Simulation summary

When intact adsorbed CH2 on 0.25 ML O(hcp)/Ru(0001)-(2×2) (areal coverage of 0.99 per square nanometer) is calculated with r²SCAN on r²SCAN+rVV10 geometries, the work function after adsorption is 5.03 eV.

We ran r²SCAN on r²SCAN+rVV10 geometries on reacted SiF4 (split into F3Si (on Mo) and F (on Mo)) on bare Mo(110) (coverage 0.89 per nm²) (remark: other products may be lower) and found that its work function after adsorption is 5.01 eV.